First-principles data

compound, space group, system, method, compression modulus [GPa]
Li3MgSc4Pt4, P-1, -, PET-MAD-S 1.6 (machine-learned potential), 89
PdCd2, P-3m1, -, SevenNet-0 (machine-learned potential), 83
AgBi3Se6, P-1, -, MACE-MPA-0 (machine-learned potential), 33
Rb2AsOF5, I4mm, -, vdW-DF2, 21
NbBS, R-3m, -, rVV10, 84
HfCuAl2, P4/mmm, -, HSE06, 117
Zr3TiPb2O4, Amm2, -, MACE-MPA-0 (machine-learned potential), 93
K2LiTlI4, P2/m, -, PET-OMat-S (machine-learned potential), 11
Li2MgZnAs2, P-4m2, 1 + 1 superlattice, PET-OMat-S (machine-learned potential), 51
MgScIrSi, F-43m, -, PBEsol, 147
CdZn3Se3Te, Cm, -, Stillinger-Weber (force field), 67
Pd2PtTe3Se3, R3, -, MACE-MPA-0 (machine-learned potential), 52
CdSnCl6, R-3, -, LDA, 39
Pd2Si3, P63/mmc, -, PBEsol, 153
AlIn3Te4, Pm-3m, -, PBEsol, 53
LiAgAlGaS4, I-4, -, vdW-DF2, 49